We ran DFT-r2SCAN on YMg4Pt15 in P4/mmm and found that its permittivity at 633 nm (ε1) is -0.42 and its permittivity at 633 nm (ε2) is 25.